Simulation summary

OSG (SiCOH) with a Si-CH₂-Si to Si-O-Si ratio of 1:3 (Si₃₂C₁₆O₄₈H₃₂ cell), one Ar atom, at one cell's bottleneck, in a ring of 8 Si, 2 C and 6 O atoms, centred 1.72 Å from the nearest atom of the undisturbed glass, closest contact Ar to H 2.66 Å | r2SCAN+rVV10 (remark: not checked against measurements; the glass is a bond-switching model) | Ea for permeation (highest transition state on the easiest route through the glass vs. the free gas) 0.62 eV | energy barrier for diffusion along the easiest path through the glass (highest point minus lowest-energy site) 0.86 eV | ZPE correction to the permeation barrier 0.02 eV
reactant complex of the gas-phase reaction Si(CH3)3(N(CH3)2) + Si(OH)2(OSiH3)2 → Si(CH3)3(OSi(OH)(OSiH3)2) + HN(CH3)2, singlet; second reactant: a molecular model of a geminal silanol; surface modeled: silica | PBE0-D3(BJ)//ωB97X-D3(BJ) (remark: not checked against measurements) | enthalpy change from the free reactants at 298 K -53.4 kJ mol⁻¹
low-density a-InGaZnO₄ model with ρ = 5.53 g·cm⁻³, O atom (bonded to 2 In and 1 Zn; 3.48 Å from the defect) at interstitial H (charge -1; as a hydroxyl; nearest metals Zn at 2.4 Å, In at 2.5 Å, In at 2.5 Å, In at 2.6 Å and Ga at 2.9 Å) | r²SCAN (remark: not checked against measurements; a learned potential made the glass; it may ionize in a larger cell; metals trap two of the electrons, and in HSE06 such forms are almost never as stable as charge +1; without the cell's charged background, about 0.2 eV higher per unit of positive charge; with the core hole its sign may differ) | O 1s binding energy shift in the initial-state approximation, relative to the O mean in the pristine film -0.21 eV | O 1s binding energy shift in the initial-state approximation, relative to the same atom without the defect -0.04 eV
low-cristobalite SiO₂ (101) facet terminated by single silanols at 4.9/nm², Cl atom (in Cl2HHf; bonded to Hf; one of 2 alike) of the adsorbed product of the step O-HfCl3* + H2 → O-HfHCl2* + HCl (earlier: HfCl4 binds at O-H and loses Cl as HCl), coverage 0.61 per nm² | PBEsol ΔSCF on r2SCAN+rVV10 geometries (remark: not checked against measurements; the product may have lower forms) | Cl 2p3/2 core-electron binding energy shift (ΔCEBE) relative to Cl bound to Hf in an isolated HfCl₄ molecule -1.48 eV
amorphous SiOₓ with x = 1.5 (modelled as Si44O66), reaction Si-Si + NH3 → Si-NH2 + H-Si of one molecule with one Si-Si bond, at one 2.33 Å bond picked as typical, with the attacked Si bonded to 3 O and 1 Si, and the leaving Si to 1 O and 3 Si at angles of 104°, 108° and 114° to the bond | r2SCAN on r2SCAN+rVV10 geometries (remark: barely checked against measurements; the glass is a bond-switching model; other bonds change too; probably about 0.2 eV too low, to judge by coupled cluster on molecules; the highest of 2 saddles) | relative TS energy ΔETS (w.r.t. the gas-phase reactant and guest-free glass) 2.69 eV
elementary step SiClI* → SiI* + Cl* on the Si-terminated (011) surface of IrSi (axes b < a < c) | RPBE//rev-vdW-DF2 (remark: not checked against measurements; an adsorbate has partly split) | ΔE of reaction with adsorbates at infinite separation 0.05 eV
Si, defect pair of the H interstitial and a vacancy, charge -1, spin 1, about C3v symmetry, nucleus: Si with 4 Si at 2.36 to 2.37 Å, 2.37 Å from the atom with the most spin, mean of 6 alike | r2SCAN on HSE06 geometries (remark: the ground state is unsure; the isotropic part lacks core polarization) | ²⁹Si isotropic hf coupling (Axx + Ayy + Azz)/3 -11.5 MHz | ²⁹Si anisotropic hyperfine parameter b (with A∥ = a + 2b) -2.17 MHz
gas-phase dissociative ionization e⁻ + Rh(hfac)(C2H4) → Rh(C2H4) + hfac⁺ (rearranged) + 2 e⁻, hfac: hexafluoroacetylacetonato | ωB97M-V//ωB97X-D3(BJ) (remark: not checked against measurements) | thermochemical threshold Eth(0 K) 13.68 eV
EtOH adsorbed on hydroxylated β-Ga2O3(010), with 5.8 terminal OH and 5.8 bridging OH per nm², coverage 0.73 per nm², intact | RPBE-D3//r2SCAN+rVV10 (remark: not checked against measurements) | energy of adsorption, negative when adsorption is favorable -0.83 eV
Al(CH₃)ClI* → AlClI* + CH₃* on Al-terminated θ-CuAl₂(001) | rev-vdW-DF2 (remark: this method puts whole depositions too far uphill) | ΔE of reaction with adsorbates at infinite separation 0.23 eV
the reaction CH2CH* → CH2* + CH* on Si-terminated NiSi2(111) | harmonic transition-state theory on RPBE//rev-vdW-DF2 | 200 °C forward rate constant, log10(k/s⁻¹) -10.2 | 300 °C forward rate constant, log10(k/s⁻¹) -6.3 | 400 °C forward rate constant, log10(k/s⁻¹) -3.6 | log10 of the reverse rate constant in s⁻¹ at 300 °C, per site at unit coverages 4.6
AlH* → Al* + H* on NiAl(110) (Al/Ni termination) | rev-vdW-DF2 (remark: this method puts whole depositions too far uphill) | ΔE of reaction with adsorbates at infinite separation 0.31 eV
Si-N cleavage reaction in silicon nitride wet etching by aqueous HF₂⁻ (model cluster Si(NH₂)₂F-NHSiH₃), 2 further explicit waters, etchant at 1 mol/L, associative path | ωB97M-V/SMD//B3LYP-D4 (remark: this method missed its lab check; the change with temperature is unreliable; probably overstates the barrier, as another protonated group would leave first; ωB97M-V's Si-N barriers are far below those from measured etch rates) | overall free-energy barrier ΔG‡ (80 °C, largest climb from the reactants or any earlier minimum) 57.7 kJ mol⁻¹ | decadic logarithm of the Eyring–Polanyi rate per bond in s⁻¹ at 80 °C with etchant at 1 mol dm⁻³ 4.3
macedonite (O₃PbTi), In at the Ti position, with the pure elements as reservoirs | HSE (remark: a hybrid suits this metal reservoir poorly; not checked against measurements) | ΔHf (EF = E_VBM + Eg/2) 5.38 eV | q minimizing the formation energy E_f(q) at EF = Eg/2 above the VBM -1 e | defect formation energy ΔHD,q (q = -1, EF = EV) 6.95 eV
gaseous Ta(CH2SiMe3)Cl4 | PBE0-D3(BJ) | electric dipole moment 2.50 D | energy of the highest occupied molecular orbital -8.45 eV | calculated HOMO/LUMO gap, ΔEH-L 5.33 eV | ZPE 375.1 kJ mol⁻¹ | S°(298 K) 554 J/(mol K) | harmonic vibrational frequency of the most intense IR band 863 cm-1
In-Zn-O in the amorphous phase (In:Zn at. ratio 1:3), Zn atom (bonded to 4 O at 1.96 to 2.03 Å), defect-free, quenched sample 1 | r²SCAN (remark: such values missed their lab check; a learned potential made the glass) | ⁶⁷Zn quadrupolar coupling constant C_Q 37.3 MHz | asymmetry ηQ of the quadrupole coupling tensor 0.19
A-La₂O₃, Zr at the La position, net spin 1 μB at charge 0 and 0 μB at charge -1 | DD-r2SCAN + one-dimensional multiphonon theory with HSE06 coupling (remark: such values missed their lab check badly, and real capture can be far faster) | electron trapping cross-section at 300 K, direct multiphonon mechanism, trap charge 0 before capture 3.8e-14 cm²
W(OH)(a) → WO(a) + H(a) on the W(110) facet | optB88-vdW//rev-vdW-DF2 (remark: the same calculation in rev-vdW-DF2 missed its lab check) | energy barrier for the surface reaction from the adsorbed initial state 0.97 eV
one tungsten atom incorporated on the silicon sublattice of NiSi at 1.6 Å below the Ni/Si-terminated (010) face, axes b < a < c | r2SCAN+rVV10 on rescaled rev-vdW-DF2 geometries (remark: the same calculation in rev-vdW-DF2 missed its lab check on pure metals; a host atom moved far off its site; metastable, as a structure with a displaced host atom lies lower) | W_Si defect formation energy with chemical potentials from solid W and solid Si 2.17 eV | ΔE_seg (this site minus the equivalent site at 5.0 Å depth) -1.25 eV
the gas-phase reaction MgCp(OEt) → MgCp + OEt | a collision-limit estimate on PBE0-D3(BJ) (remark: not checked against measurements) | log10 k∞ (s⁻¹), upper bound, 200 °C -22.3 | log10 k∞ (s⁻¹), upper bound, 300 °C -15.1 | log10 k∞ (s⁻¹), upper bound, 400 °C -10.1
Rh(111) with an adatom, reaction RhCl2(CO)* → RhCl2(CO)(g) at the added Rh atom (originally bonded to 3 Rh), 1.55 nm² cell | rev-vdW-DF2//r2SCAN+rVV10 (remark: not checked against measurements; a state may be metastable; its electronic state is in doubt; r2SCAN+rVV10's magnetism here may be an artefact) | energy required for desorption of the etch product 4.00 eV
gaseous MoCp2Me, name: bis(cyclopentadienyl)(methyl)molybdenum | ωB97M-V//ωB97X-D3(BJ) | energy of the optimised anion relative to the vertically formed anion -0.13 eV
CHCHCCHCHC(a) → CCHCHCCHC(a) + H(a) on the Co(0001) facet | r2SCAN+rVV10//rev-vdW-DF2 (remark: not checked against measurements; its magnetic state may differ from rev-vdW-DF2's) | ΔE of reaction with adsorbates at infinite separation 0.18 eV
a shorted capacitor of polar (Pca21) Hf0.5Zr0.5O2 (001) between Ti-ended TiN(111) electrodes, 8 cation planes thick, ordered alloy, rock-salt TiN strained to fit the film, abrupt single-domain model, polarization counted from cubic fluorite, with 1 O removed for each outermost cation at its top interface, polarized toward the top interface, at the interface that the polarization points away from | r2SCAN+rVV10 (remark: not checked against measurements) | interfacial Hf–Ti contact density (Hf in the film, Ti in the electrode) 12.6 per nm² | min. contact length (film Hf to electrode Ti) 2.92 Å | interatomic distance averaged over Hf(film)···Ti(electrode) contacts 3.39 Å
gaseous LaMe2, name: dimethyllanthanum | ωB97M-V//ωB97X-D3(BJ) | La 6s character of the orbital vacated on vertical ionization 60 % | La 5d character of the orbital vacated on vertical ionization 31 % | hole-orbital weight outside the occupied free-atom shells (vertical ionization) 8 % | root-mean-square radius of the orbital emptied on vertical ionisation 2.3 Å
adsorbed CHC on Ru(10-15) | rev-vdW-DF2 (remark: this method missed its lab check) | energy of formation from CH₄(g) and H₂(g) 1.29 eV
Ta(C₂H₅)Cl₄* → Ta(C₂H₄)Cl₄* + H* on the Al-terminated Al₃Ta(110) surface | harmonic transition-state theory on rev-vdW-DF2 (remark: this method missed its lab check on barriers; the barrier may be too low, as DFT didn't follow the whole path) | 200 °C forward rate constant, log10(k/s⁻¹) 7.0 | 300 °C forward rate constant, log10(k/s⁻¹) 7.9 | 400 °C forward rate constant, log10(k/s⁻¹) 8.6 | log10 of the reverse rate constant in s⁻¹ at 300 °C, per site at unit coverages 10.2
second transition state in the aqueous cleavage of the Si-Si bond of Si(SiH3)(SnH3)(OH)-SiH3 (a cluster model of SiGeSn) by OH⁻, 3 further explicit waters, etchant at 1 mol/L, associative path; at this point: Si-Si breaks | B3LYP-D4/C-PCM | Si–Si(leaving group) distance 3.041 Å | imaginary frequency (absolute value) 61 cm-1
interface between bcc W(110) and CsCl-structured RhAl(110), listed from the bottom up, matched at 11:6 surface cells, strained by up to 0.9%, each crystal's close-packed rows turned from the last one's by 9° | r2SCAN + Landauer transport (remark: this method missed its lab check on sharp joins of pure metals; an idealized interface) | specific resistance (resistance × area) 3.97 fΩ m² | 1 − T̄ for electrons incident from the lower W (T̄ = mean transmission probability) 79.1 % | R̄ (incident from the upper RhAl) 57.4 % | G/A (Landauer) 0.1720 ×10¹⁵ S/m²
Si2N2O (space group Cmc21), P on Si's site next to interstitial H, charge -1, spin 1/2, about C1 symmetry, nucleus: O with 1 P at 1.63 Å and 1 Si at 1.64 Å, 1.63 Å from the atom with the most spin | HSE (remark: this charge is never the stable one) | net p-electron spin within the atom's projector augmented-wave sphere 0.036 electrons
gas-phase PH₃⁺ formation via e⁻ + GaCl(PH₃) → GaCl + PH₃⁺ + 2e⁻ | r2SCAN-D4//ωB97X-D3(BJ) (remark: not checked against measurements) | thermochemical threshold Eth(0 K) 9.83 eV
wurtzite Al0.67Sc0.33N with B on 16.7% of the cation sites, stress-free, one quasi-random Al24Sc16B8N48 cell, single domain | r²SCAN (remark: not checked against measurements) | e33 2.37 C/m2 | e31 -0.61 C/m2 | e15 -0.15 C/m2 | e31,f -2.00 C/m2